Computed values

Task: estimate the r2SCAN+rVV10 result for the reaction O-H* + Si2Cl6 → O-Si(SiCl3)Cl2* + HCl (first ligand exchange; SiCl3 = trichlorosilyl) on hydroxylated monoclinic HfO2(-111), with 2.3 terminal OH and 2.3 bridging OH per nm² (1.31 nm² cell) (remark: not checked against measurements).
Answer: adsorption energy before reaction (negative if bound) -1.65 eV, reaction energy (from the separated reactants to the separated products) -1.54 eV, reaction energy (from the separated reactants to the adsorbed products, before desorption) -2.20 eV and desorption energy of the gaseous product 0.65 eV